Simulation summary

Formula & Space group & Theory & Result \\
\hline
CrV$_2$O$_6$ & #136 & r2SCAN+U & Cr local moment 2.30 μ_B; V local moment 0.64 μ_B \\
AmTc$_2$O$_8$ & #164 & r2SCAN+rVV10 & Am local moment 5.61 μ_B; Tc local moment 0.17 μ_B \\